DFT results

Crystal	Space group	Theory	Formation energy per atom [eV/atom]
trigonal LiBeOF	P-3m1	r²SCAN	-2.98